[rev-vdW-DF2] H2O(ads) on Cl-precovered Mo(110) with an Cl areal density of 8.9 × 10^14 cm⁻², slab cell with a surface area of 1.12 nm²: d_O–H of the adsorbed species = 0.97 Å